[EAM (force field)] PdNi3 [P-6m2]: C44 = 42.28 GPa, isotropic Poisson ratio (VRH) = 0.327, polycrystalline longitudinal sound velocity = 4.712 km s⁻¹, polycrystalline transverse sound velocity = 2.387 km s⁻¹, Debye temperature from elastic constants = 346.6 K
[PET-OMat-S (machine-learned potential)] ordered Ta0.6Nb0.4C [R-3m], +2% [11-20] uniaxial strain: elastic strain energy = 5.290 meV per atom, axial stress under uniaxial loading (tensile positive) = 7.445 GPa